Calculated properties

r²SCAN gives Ar at the Mo Σ3 (112) symmetric tilt GB with [1-10] tilt axis (bcc) (one solute atom per 0.73 nm²) (remark: only its sign was checked against measurements) a ΔW_sep per solute atom (Rice-Wang), as-cleaved solute site, negative for embrittlement of -7.04 eV and a work of separation with solute minus that without, per area (solute not moved to another surface site after cleavage) of -1.55 J m⁻².
GGA-PBEsol gives Si at the Σ7 (321)[-111] symmetric tilt grain boundary in fcc Cu (one solute atom per 0.96 nm²) (remark: only its sign in r2SCAN was checked against measurements) a Rice-Wang strengthening energy per solute atom (positive = strengthening, negative = embrittling), solute in its most stable site on either fracture surface of 0.04 eV.